- MgCdZn4O6 (space group Pm), Li substituting for Mg, 1 in 4: DFT (r2SCAN) substitution energy E_sub 3.24 eV
- monoclinic Cs6RbKAu4P4 (space group Cm): hybrid DFT (HSE06) harmonic mean of the directional hole effective masses 1.075 m₀, alloy formation enthalpy from the Pm parent compounds Cs3KAu2P2 and Cs3RbAu2P2 -0.188 meV atom⁻¹
- Au3Sn2 (space group Fdd2): DFT (r2SCAN) mean density of states in a window of roughly ±0.2 eV centred on EF 0.281 states/eV per atom
- monoclinic MgCdSSe (space group Pm), neutral V_Cd (next to 1 S and 3 Se), 32-atom cell, chemical potentials of the pure elements: r²SCAN+rVV10 (remark: doubtful: it includes the strain energy of another functional's geometry) defect formation enthalpy ΔHf 3.98 eV
- monoclinic TiV5 (space group C2/m), Hf_Ti, 1 out of 4: DFT-PBEsol substitution energy E_sub 0.44 eV
- hexagonal RbScTe2 (space group P6_3/mmc), (11-20) slab, 10.6 Å slab: DFT-PBEsol electron affinity (EA) 3.18 eV
- monoclinic PdTeO3 (space group P2_1/m), 2D sheet, 1L nanosheet: rVV10 harmonic mean of the directional hole effective masses 1.944 m₀
- rhombohedral Ag4GeSb3Te8 (space group R-3m), neutral Ge_Te (next to 3 Ag and 3 Sb), 32-atom supercell: optB86b-vdW mean density of states in a window of roughly ±0.4 eV centred on EF 0.388 states/eV per atom
- triclinic NbMoS3Se (space group P1), I_Se, 1 out of 6: rVV10 substitution energy E_sub -0.18 eV
- LaPtAuAl2 (space group P4/nmm), (100) surface, 4.4 Å film: r²SCAN+SOC WF 3.27 eV
- monoclinic K2MgGeS4 (space group C2), (100) slab, 7.1 Å slab: rMS-RPBEl VBM depth below vacuum 4.62 eV
- RbScCr2O8 (space group C2/m), S substituting for O (site 1 of 3), 1 in 24: PBEsol+DMFT largest persistent d-electron local moment in the paramagnet 0.000 Bohr magnetons, highest instantaneous on-site magnetic moment of the d electrons 1.730 Bohr magnetons
- Fe3Co5Ni2 (space group Cm), Mn substituting for Fe (site 1 of 3), 1 in 9: PBEsol+DMFT largest persistent d-electron local moment in the paramagnet 1.442 Bohr magnetons, highest instantaneous on-site magnetic moment of the d electrons 2.511 Bohr magnetons
- AgZnGaS3 (space group Cm), (010) surface, 9.5 Å film: HISS theoretical minimum vertical band gap 3.413 eV
- B2 ScIr (space group Pm-3m): hybrid DFT (HSE06) theoretical band gap Eg 0.00 eV
- BaLa3Ag4 (space group P4/mmm): DFT-PBEsol mean density of states in a window of roughly ±0.4 eV centred on EF 0.991 states/eV per atom